First-principles data

When the reaction O-H* + Mo(cht)(CO)3 → O-Mo(CO)3(cht·H)* (Mo(cht)(CO)3 = tricarbonyl(cycloheptatriene)molybdenum) at a full inhibitor layer of bis(dimethylamino)dimethylsilane (bound by SiMe2(NMe2)2 + H* → SiC4H12N* + C2H7N; 2.1 per nm²) on OH-terminated amorphous SiO2 (4.1 OH nm⁻²) (supercell area 1.45 nm², p_gas = 10 Pa) is calculated with transition-state theory on HSE06-D3(BJ)//r2SCAN+rVV10 (remark: not checked against measurements; one patch of a glass that a learned potential made; the product can fall back, so it assumes a further step that takes 1 s; the slab has a lower form; with estimated vibrations), the log10 of the net rate per site in s⁻¹ at 150 °C, ignoring competing reactions is -20.7, the log10 of the net rate per site in s⁻¹ at 250 °C, ignoring competing reactions is -19.4 and the log10 of the net rate per site in s⁻¹ at 350 °C, ignoring competing reactions is -18.6.
We ran CCSD(T)//ωB97X-D3(BJ) on the gas-phase dissociation AlMe2(NSi2H6) → AlMe2 + NSi2H6 (remark: not checked against measurements) and found that its bond dissociation energy at 0 K is 5.06 eV.
When CH3OH adsorbed on Ir(111) precovered with 3.9 F per nm² (1.03 nm² cell) is calculated with rev-vdW-DF2, the Bader charge on the adsorbate (net) is 0.19 e, the ΔWF on adsorption is -0.86 eV and the maximum harmonic vibrational wavenumber of the adsorbate is 3037 cm-1.
We ran RPBE//rev-vdW-DF2 on the bond scission of adsorbed RuOF that gives RuO* and F* on ruthenium (0001) and found that its ETS − EIS, with the adsorbed reactant as initial state is 0.98 eV.
When the arsenic–indium neutral-atom pair in isolation (lowest-energy state found, μ > 0 for In(δ+) polarity) is calculated with scalar-relativistic r2SCAN, the permanent dipole moment (PDM) at R = 1.3 Å is 1.07 D, the permanent dipole moment (PDM) at R = 1.4 Å is 1.43 D, the permanent dipole moment (PDM) at R = 1.5 Å is 1.77 D, the permanent dipole moment (PDM) at R = 1.6 Å is 2.10 D, the permanent dipole moment (PDM) at R = 1.8 Å is 2.68 D and the permanent dipole moment (PDM) at R = 2 Å is 1.40 D.
We ran harmonic transition-state theory on rev-vdW-DF2 on the reaction Ti(N(CH3)2)2* → Ti(CH3NCH2)(N(CH3)2)* + H* on Si/Ti-terminated C54-TiSi2(131) (axes a < b < c) (remark: this method missed its lab check on barriers) and found that its log10 of the forward rate coefficient in s⁻¹ at 200 °C is 8.2, its log10 of the forward rate coefficient in s⁻¹ at 300 °C is 8.8, its log10 of the forward rate coefficient in s⁻¹ at 400 °C is 9.3 and its log10 of the reverse reaction rate per site in s⁻¹ at unit coverages and 300 °C is 9.2.
We ran RPBE on Ta at the Σ3 (112)[1-10] symmetric tilt grain boundary in fcc Rh (one solute atom per 0.71 nm²) (remark: the same calculation in r2SCAN missed its lab check) and found that its solute segregation energy to the lowest-energy site from a substitutional site in bulk Rh (negative if bound) is 0.08 eV.
When the gas-phase electron-impact dissociative ionization WCl(NH2) + e⁻ → Cl⁺ + W(NH2) + 2e⁻ is calculated with ωB97M-V//ωB97X-D3(BJ) (remark: not checked against measurements; a ground state's spin is unsure), the thermochemical threshold Eth(0 K) is 17.49 eV.